{"formula": "SiPF", "sg": "P3m1, trigonal", "xc": "r²SCAN+rVV10", "number of electrons in occupied 3p states per Si atom": 1.9, "barycentre of the filled part of the Si 3p band referenced to the valence band edge E_v [eV]": -4.83, "number of electrons in occupied 3p states per P atom": 3.7, "barycentre of the filled part of the P 3p band referenced to the valence band edge E_v [eV]": -2.20, "number of electrons in occupied 2p states per F atom": 5.6, "barycentre of the filled part of the F 2p band referenced to the valence band edge E_v [eV]": -5.50}
{"formula": "Ni2TaGa", "sg": "P63/mmc", "xc": "r2SCAN meta-GGA", "number of electrons in occupied 3d states per Ni atom": 8.8, "mean energy of the filled nickel 3d states measured from the Fermi level [eV]": -2.63, "number of electrons in occupied 5d states per Ta atom": 4.0, "mean energy of the filled tantalum 5d states measured from the Fermi level [eV]": -2.98, "number of electrons in occupied 4s states per Ga atom": 1.2, "mean energy of the filled gallium 4s states measured from the Fermi level [eV]": -7.79}
{"formula": "HfTa3B4", "sg": "Pmm2, orthorhombic", "xc": "r2SCAN meta-GGA", "number of electrons in occupied 5d states per Hf atom": 3.1, "mean energy of the filled hafnium 5d states measured from the Fermi level [eV]": -2.72, "number of electrons in occupied 5d states per Ta atom": 3.9, "mean energy of the filled tantalum 5d states measured from the Fermi level [eV]": -2.95, "number of electrons in occupied 2p states per B atom": 2.5, "mean energy of the filled boron 2p states measured from the Fermi level [eV]": -4.28}
{"formula": "Ba8Sn2Ge", "sg": "C2/m, monoclinic", "xc": "r2SCAN meta-GGA", "number of electrons in occupied 4s states per Ge atom": 1.8, "mean energy of the filled germanium 4s states measured from the Fermi level [eV]": -7.50, "number of electrons in occupied 4p states per Ge atom": 4.2, "mean energy of the filled germanium 4p states measured from the Fermi level [eV]": -1.29}